DFT results

- HfZr2CrC4 [P-1], C2/m order: HSE net magnetic moment μ 0.3 μB/atom
- CrRuCo4Al2 [R-3m]: r²SCAN net magnetic moment μ 1.0 μB/atom